Computed values

[transition-state theory on PBEsol with r2SCAN+rVV10's prefactor] a single Ru adatom on Cu(111) with Mg in a quarter of its top layer (remark: not checked against measurements; functionals disagree on its spin; the added element's arrangement is assumed; the prefactor is assumed, and may be tenfold off): rate constant kex(25 °C) per path for exchange with a surface atom = 0.0030 s⁻¹, rate constant kex(100 °C) per path for exchange with a surface atom = 3.1 s⁻¹, rate constant kex(250 °C) per path for exchange with a surface atom = 8700 s⁻¹, rate constant kex(400 °C) per path for exchange with a surface atom = 710000 s⁻¹
[transition-state theory on PBEsol with r2SCAN+rVV10's prefactor] single Ru adatom on the Mo(110) surface whose outermost layer is one-quarter Mg (remark: not checked against measurements; the added element's arrangement is assumed; the prefactor is assumed, and may be tenfold off): rate constant kex(25 °C) per path for exchange with a surface atom = 4.7e-17 s⁻¹, rate constant kex(100 °C) per path for exchange with a surface atom = 2.8e-11 s⁻¹, rate constant kex(250 °C) per path for exchange with a surface atom = 0.00010 s⁻¹, rate constant kex(400 °C) per path for exchange with a surface atom = 0.46 s⁻¹
[transition-state theory on PBEsol] single Mo adatom on the Ru(0001) surface whose outermost layer is one-quarter Pb (remark: not checked against measurements; the adatom is metastable, as it's lower once it enters or rearranges the surface; the added element's arrangement is assumed; the prefactor is assumed, and may be tenfold off): rate constant kex(25 °C) per path for exchange with a surface atom = 3.2e-16 s⁻¹, rate constant kex(100 °C) per path for exchange with a surface atom = 1.4e-10 s⁻¹, rate constant kex(250 °C) per path for exchange with a surface atom = 0.00039 s⁻¹, rate constant kex(400 °C) per path for exchange with a surface atom = 1.4 s⁻¹
[transition-state theory on PBEsol] a single Ru adatom on W(110) with Co in a quarter of its top layer (remark: not checked against measurements; the added element's arrangement is assumed; the prefactor is assumed, and may be tenfold off): rate constant kex(25 °C) per path for exchange with a surface atom = 2e-06 s⁻¹, rate constant kex(100 °C) per path for exchange with a surface atom = 0.0087 s⁻¹, rate constant kex(250 °C) per path for exchange with a surface atom = 120 s⁻¹, rate constant kex(400 °C) per path for exchange with a surface atom = 24000 s⁻¹
[transition-state theory on RPBE with r2SCAN+rVV10's prefactor] a single Ru adatom on Ta(110) with Ru in a quarter of its top layer (remark: not checked against measurements; the added element's arrangement is assumed; the prefactor is assumed, and may be tenfold off): rate constant kex(25 °C) per path for exchange with a surface atom = 0.061 s⁻¹, rate constant kex(100 °C) per path for exchange with a surface atom = 31 s⁻¹, rate constant kex(250 °C) per path for exchange with a surface atom = 37000 s⁻¹, rate constant kex(400 °C) per path for exchange with a surface atom = 1.9e+06 s⁻¹